{"formula": "hafnium", "sg": "P63/mmc", "case": "Cl(i) migration, at the highest-energy saddle point for 3D diffusion, Cl coordinated by 6 Hf", "xc": "r2SCAN", "shortest Cl-Hf distance [Å]": 2.31, "distance of Cl from the nearest ideal Hf site [Å]": 1.64, "length of Cl's hop [Å]": 1.95}